Calculated properties

[DFT (r2SCAN)] dicalcium aluminate (space group Pbam): volume = 11 Å³ per atom